HSE06 gives As1 Au1 C2 Mn4 (P-6m2) a net magnetization of 1.8 Bohr magnetons per atom.
PBEsol gives C15 PuNi2 (Fd-3m) a net magnetization of 1.7 Bohr magnetons per atom.